Calculated properties

AsNbO4 in Cmmm by SevenNet-0 (machine-learned potential) -> wavenumber of the lowest-lying optical phonon at the Brillouin zone centre (negative if imaginary) -315.8 cm^-1